DFT results

PBE+D3(BJ) run on InGaS₂ in #187 finished: electron effective mass = 0.17 electron masses
PET-OMat-S (machine-learned potential) run on SrVP₂ in #139 finished: lowest optical phonon at the zone centre (negative if imaginary) = -364.2 cm⁻¹
DFT-PBE run on Sr₃TiRu₂O₉ in #65, +2.25% uniaxial strain along [100] finished: lattice constant a = 5.711 Å, lattice constant b = 16.64 Å, lattice constant c = 3.942 Å, density = 5.825 g/cm³, mean distance to the nearest neighbour = 2.131 Å, shortest distance from Ru to its first shell of neighbours = 1.971 Å
PW91 run on La2FeHfS6 in Fm-3m (remark: doubtful: the gap is so narrow that the bands may be crossed or inverted) finished: calculated band gap = 0.1 eV
DFT-PBEsol run on YSc₃GaN₅ in #8, on the lattice of YSc3InN5 finished: calculated band gap = 0.4 eV
PET-OMAD-S (machine-learned potential) run on SiGe in #194 finished: formation energy = 0.3 eV per atom
GLLB-SC run on moschelite (dimercury diiodide) finished: calculated smallest direct gap = 2.616 eV
SCAN run on Fe₆PtNi in #123 finished: density of states within about 0.2 eV of the Fermi level = 0.615 states/eV per atom, spin polarisation near the Fermi level = -61.75 %, largest spin moment on one atom = 2.957 μB
optB88-vdW run on InGa₃P₃Sb in #25, -2.4% uniaxial strain along [100] finished: calculated band gap = 0.0 eV
DFT-PBEsol run on Sr₂HfTiO₆ in #87, +2.4% biaxial strain in the (110) plane finished: volume = 13 Å³ per atom
MACE-MPA-0 (machine-learned potential) run on HfSnSi₂O₈ in #71 (remark: without LO-TO splitting) finished: highest zone-center phonon = 845 cm⁻¹
MACE-MPA-0 (machine-learned potential) run on Fe2NiPdB4 in Pm finished: formation energy = -0.2 eV per atom
DFT-PBE run on Nb₂RuFe in #123 finished: calculated band gap = 0.0 eV
PET-OMat-S (machine-learned potential) run on La₂IrCuSb₄ in #115 finished: lowest optical phonon at the zone centre (negative if imaginary) = -31.44 cm⁻¹
PET-MAD-S 1.6 (machine-learned potential) run on monoclinic GaAlO3 in C2/m, +3.6% shear strain between [001] and [010] finished: energy relative to the unstrained cell = 2.320 meV/atom, shear stress = 2.058 GPa
DFT-PBEsol run on SnGeSi₂O₈ in #150, P321 order with 0% unlike pairs finished: density = 2.850 g/cm³, mean distance to the nearest neighbour = 1.707 Å, lattice constant a = 5.224 Å, lattice constant c = 18.51 Å
PET-MAD-S 1.6+D3(BJ) (machine-learned potential) run on In₂SeS in #160 finished: shear modulus (Hill average) = 16.16 GPa, Young's modulus (Hill average) = 41.28 GPa, elastic constant C11 = 75.43 GPa, elastic constant C12 = 27.08 GPa, elastic constant C13 = 13.52 GPa, elastic constant C33 = 38.83 GPa
DFT-PBE run on zirconium monosilicide (ZrSi) in #65 (remark: doubtful: it includes the strain energy of another functional's geometry) finished: energy relative to the Pnma structure = 383.5 meV/atom
DFT (LDA) run on Li₂InFeO₄ in #119 finished: lattice constant a = 4.097 Å, lattice constant c = 8.870 Å, density = 5.545 g/cm³, mean distance to the nearest neighbour = 2.003 Å, shortest distance from Li to its first shell of neighbours = 2.049 Å, longest distance from Li to its first shell of neighbours = 2.244 Å
DFT-r2SCAN run on LuRu₃C in #221, +2.4% biaxial strain in the (110) plane finished: density of states within about 0.2 eV of the Fermi level = 0.615 states/eV per atom, energy relative to the unstrained cell = 22.30 meV/atom, mean in-plane stress, positive in tension = 10.26 GPa
r2SCAN+rVV10 run on LaYSc2O6 in P4/mmm (remark: doubtful: it includes the strain energy of another functional's geometry) finished: formation energy = -3.6 eV per atom
DFT-PBEsol run on MgZn₂PAs in #156 finished: formation energy = -0.3 eV per atom
mBJ run on MgZn₂S₂Se in #156 finished: calculated band gap = 3.3 eV
Stillinger-Weber (force field) run on CdZn₄S₅ in #160 finished: lowest optical phonon at the zone centre (negative if imaginary) = 46.88 cm⁻¹